Computed values

bixbyite In2O3 [Ia-3], vacancy of In, on the In site with 6 O neighbours at a mean 2.18 Å, net spin 1 μB at charge -2 and 0 μB at charge -3, in a metastable form at charge -2; DD-r2SCAN (remark: one charge is never the lowest (negative U); the host also self-traps holes; such values missed their lab check); spectral width of the emission at T = 0 K (h⁺ capture, initial q = -3): 0.44 eV
wurtzite ZnO with 33.3% Mg on the cation sublattice, (0001) epitaxial film, biaxial strain of -2%, alloy modelled by one Zn32Mg16O48 SQS, spatially uniform P reversal passing through hexagonal BN-like layers; r2SCAN; switched charge density along c divided by two (Ps): 90.9 μC cm⁻²
amorphous InGaZnO4, Ga atom (bonded to 5 O at 1.90 to 2.01 Å), defect-free, quenched sample 4; LAK on r2SCAN geometries (remark: such values missed their lab check; a learned potential made the glass; the sign means little, as η is near 1); ⁷¹Ga NMR quadrupolar coupling parameter C_Q: 9.1 MHz
4H-SiC [P63mc], Re on Si's site, on the quasi-cubic site of Si, net spin 2 μB at charge +1 and 1 μB at charge 0; HISS (remark: such values missed their lab check); vertical emission energy for radiative electron capture at charge state +1: 1.16 eV; optical ionization energy (vertical) for electron detrapping from charge 0: 1.75 eV; photon energy of vertical emission on hole capture at charge 0, if radiative: 1.93 eV; E_abs for hole photoemission to the valence band from q = +1 (vertical): 2.52 eV
tetragonal (P42/nmc) ZrO2 with La on 12.5% of the cation sites and Ta on 12.5% of the cation sites, stress-free, one quasi-random Zr24La4Ta4O64 cell; r2SCAN+rVV10; effective coordination number of lanthanum: 7.9; average bond length lav of La: 2.429 Å; effective coordination number of zirconium: 6.7; average bond length lav of Zr: 2.158 Å; effective coordination number of tantalum: 4.9; average bond length lav of Ta: 1.948 Å
bare TiN(100), bis(ethylcyclopentadienyl)ruthenium adsorbed on a full inhibitor layer of dichlorodimethylsilane (bound by SiMe2Cl2 → SiC2H6Cl* + Cl*; 1.7 per nm²), 1.78 nm² cell; transition-state theory on r2SCAN+rVV10 (remark: not checked against measurements; with estimated vibrations); Arrhenius activation energy of molecular desorption at 250 °C: 0.90 eV; log10(ν_des / s⁻¹) for desorption of the intact molecule at 250 °C: 18.2; log10 of the rate coefficient for molecular desorption in s⁻¹ at 150 °C: 7.5; log10 of the rate coefficient for molecular desorption in s⁻¹ at 250 °C: 9.6; log10 of the rate coefficient for molecular desorption in s⁻¹ at 350 °C: 10.9
LiF [Fm-3m], cleavage on the (100) plane, cut between atomic planes 1.99 Å apart, with Li and F outermost on both sides; r2SCAN (remark: on a k-mesh that may miss the band edges); calculated band gap at large rigid separation: 7.28 eV
•N=Si2 center near the Si3N4 interface with polar Al0.25Ga0.75N surfaces, 3.3 Å into the amorphous Si3N4 from interface 1, the metal face, (0001), of Al0.25Ga0.75N against Si3N4, Fermi level at the VBM of Al0.25Ga0.75N, against H2 molecules; HSE06 (remark: one site in one model; not checked against measurements); formation energy of the defect in charge state +1 relative to the same site passivated by hydrogen: 2.24 eV; formation energy of the defect in charge state 0 relative to the same site passivated by hydrogen: 2.53 eV
the aqueous cleavage of the Ge-O bond of Ge(OH)3-OGeH3 (a cluster model of GeO2) by acid hydrolysis with H3O⁺, 3 further explicit waters, etchant at 1 mol/L, an alternative to the lowest path found, associative path; LC-ωPBE-D3(BJ)/SMD//B3LYP-D4 (remark: this method missed its lab check; probably too high, as the hydronium must stay beside the bond); largest free energy barrier at 25 °C measured from the reactants or any preceding minimum: 59.8 kJ/mol
clean Cu(111), reaction Hf(NEtMe)4 → Hf(NEtMe)3* + NEtMe* (Hf(NEtMe)4 = tetrakis(ethylmethylamido)hafnium) at a full inhibitor layer of butylphosphonic acid (bound by BuPO3H2 → PC4H10O3* + ½ H2; 5.4 per nm²), less one molecule per cell,, in-plane cell area 1.48 nm²; r2SCAN+rVV10 (remark: not checked against measurements; a surface atom is drawn up, over an unknown barrier; from a constrained structure, not a true saddle; the inhibitors move aside, over an unknown barrier; the reference layer relaxed to a lower form); transition-state level, with the zero of energy at the separated reactants: 3.42 eV; reaction barrier from the adsorbed state: 4.05 eV; ΔE‡ shift of the TS level by the inhibitor (inhibited − uninhibited, best site on each): 4.94 eV
H2O/β-Si3N4(0001) with 6.0 F nm⁻² and 6.0 NH nm⁻², not dissociated, surface concentration 0.67E14 cm-2; r2SCAN+rVV10 (remark: not checked against measurements); adsorption energy (negative if bound): -0.44 eV
V_O containing one H in amorphous In_5Ga_1Zn_3O_x, defect charge -1, H bridging Zn and In at 1.66 and 2.07 Å respectively, H to nearest O 2.56 Å; r2SCAN (remark: a learned potential made the glass; this method's wavenumbers just missed their lab check); frequency of the highest harmonic H mode: 1471 cm-1; QTAIM charge of H: -0.49 e